Calculated properties

When ZrCp(NMe2)3 adsorbed on bare Ru(0001) (molecular adsorption, coverage 0.99 nm⁻²) is calculated with r²SCAN+rVV10 (remark: this method missed its lab check), the ΔE<sub>ads</sub> (negative means binding) is -3.74 eV.
We ran r²SCAN+rVV10 on GeH<sub>4</sub> precursor or gas species adsorbed on hydroxylated anatase TiO<sub>2</sub>(001), terminal OH site density 4.7/nm² (molecular adsorption, coverage 0.78 nm⁻²) (remark: not checked against measurements; the real surface's reconstruction is left out) and found that its ΔE<sub>ads</sub> (negative means binding) is -0.26 eV.
We ran r²SCAN+rVV10 in VASP on HfCp(NMe2)3 adsorbed on fluorinated monoclinic HfO2(-111), with 18.3 F per nm² (molecular adsorption, coverage 0.76 nm⁻²) (remark: not checked against measurements; the surface is metastable, as it has a lower form; a bond of the surface opens) and found that its ΔE<sub>ads</sub> (negative means binding) is -1.85 eV.
We ran RPBE//rev-vdW-DF2 on PF<sub>3</sub>(ads) on Co(0001) (remark: the same calculation in rev-vdW-DF2 missed its lab check) and found that its binding energy to the surface (negative if bound) is -0.85 eV and its E<sub>f</sub> [HF(g)/PH<sub>3</sub>(g)/H<sub>2</sub>(g) reference] is -1.87 eV.